Simulation summary

crystal	symmetry	case	functional	remark	result	lab value
hexagonal K$_{5}$TeCl$_{3}$	P$\bar{6}$2m, #189	-	PET-OMAD-S (machine-learned potential)	-	lowest optical phonon at the zone centre (negative if imaginary) -86.44 cm⁻¹	-
antifluorite Li$_{2}$Te	-	+0.75% uniaxial strain along [001]	PBEsol+D3(BJ)	-	lowest optical phonon at the zone centre (negative if imaginary) 287.3 cm⁻¹	-
monoclinic InGaAlP$_{3}$	Cm, #8	-	DFT (r2SCAN)	-	lowest optical phonon at the zone centre (negative if imaginary) 85.57 cm⁻¹	-
marcasite-type RuSb$_{2}$	Pnnm, #58	-	MACE-MPA-0 (machine-learned potential)	-	lowest optical phonon at the zone centre (negative if imaginary) 89.27 cm⁻¹	-
TlCaCl3	Pm-3m	-	MACE-MPA-0 (machine-learned potential)	-	lowest optical phonon at the zone centre (negative if imaginary) -40.37 cm⁻¹	-
tetragonal Sr$_{2}$GaTaO$_{6}$	I4/m, #87	+1% biaxial strain in the (001) plane	DFT-PBE	-	lowest optical phonon at the zone centre (negative if imaginary) -55.87 cm⁻¹; mean electronic relative permittivity 4.528; long-wavelength refractive index (mean over directions) 2.128; birefringence (extraordinary less ordinary index) 0.008	-
hexagonal close-packed Ag	-	+3% biaxial strain in the (0001) plane, other dimensions held	EAM (force field)	-	lowest optical phonon at the zone centre (negative if imaginary) 75.26 cm⁻¹	-
spinel Ni$_{3}$O$_{4}$	-	+1% biaxial strain in the (001) plane	PET-OMat-S (machine-learned potential)	-	lowest optical phonon at the zone centre (negative if imaginary) -40.00 cm⁻¹	-
Co6Zn2BN	P4/mmm	-	MACE-MPA-0 (machine-learned potential)	-	lowest optical phonon at the zone centre (negative if imaginary) 96.39 cm⁻¹	-
L12 PdCu$_{3}$	-	+2% biaxial strain in the (001) plane	PET-OMat-S (machine-learned potential)	-	lowest optical phonon at the zone centre (negative if imaginary) 129.2 cm⁻¹	-
LiMg2Pt	Fm-3m	+1% biaxial strain in the (111) plane	PET-OMAD-S (machine-learned potential)	-	lowest optical phonon at the zone centre (negative if imaginary) 147.2 cm⁻¹	-
triclinic PbSi$_{6}$C	P1, #1	-	PET-OMat-S (machine-learned potential)	-	lowest optical phonon at the zone centre (negative if imaginary) 51.48 cm⁻¹	-
CoCu3	P63/mmc	-	PET-OMat-S (machine-learned potential)	-	lowest optical phonon at the zone centre (negative if imaginary) 109.5 cm⁻¹	-
HfTaNb2N4	P4/mmm	-	SevenNet-0 (machine-learned potential)	-	lowest optical phonon at the zone centre (negative if imaginary) -157.5 cm⁻¹	-
ScWSiGe	Pmc21	-	SevenNet-l3i5 (machine-learned potential)	doubtful: it relaxed to a cell whose proportions differ from the given one's by over 8%	lowest optical phonon at the zone centre (negative if imaginary) 84.72 cm⁻¹	-
2H-WS$_{2}$	-	-	rVV10	-	lowest optical phonon at the zone centre (negative if imaginary) 25.25 cm⁻¹	-
Ba3FeN3	P63/m	-	MACE-MPA-0 (machine-learned potential)	-	lowest optical phonon at the zone centre (negative if imaginary) 66.85 cm⁻¹	-
tetragonal Sn$_{5}$S$_{2}$Te$_{3}$	I4/mmm, #139	-	PET-MAD-S 1.6 (machine-learned potential)	-	lowest optical phonon at the zone centre (negative if imaginary) -120.3 cm⁻¹	-
tetragonal LaRhSi$_{3}$	I4mm, #107	-	PET-MAD-S 1.6 (machine-learned potential)	-	lowest optical phonon at the zone centre (negative if imaginary) 114.0 cm⁻¹	-
trigonal Mg$_{3}$SeTe$_{2}$	P3m1, #156	-	PET-MAD-S 1.6 (machine-learned potential)	-	lowest optical phonon at the zone centre (negative if imaginary) 36.14 cm⁻¹	-
layered hexagonal AlN	-	+1.5% biaxial strain in the (10-10) plane	DFT (r2SCAN)	-	lowest optical phonon at the zone centre (negative if imaginary) 152.6 cm⁻¹; mean electronic relative permittivity 4.343; long-wavelength refractive index (mean over directions) 2.084	unstrained AlN (P63mc): electronic permittivity 4.6, refractive index 2.2
rhombohedral Sn$_{3}$Ge$_{3}$N$_{8}$	R3, #146	-	PET-OMAD-S (machine-learned potential)	-	lowest optical phonon at the zone centre (negative if imaginary) 89.94 cm⁻¹	-
GeSi5	P3m1	-	Tersoff (force field)	-	lowest optical phonon at the zone centre (negative if imaginary) 63.93 cm⁻¹	-
rock-salt ZrN	-	-0.8% uniaxial strain along [001]	SevenNet-l3i5 (machine-learned potential)	-	lowest optical phonon at the zone centre (negative if imaginary) 452.4 cm⁻¹	-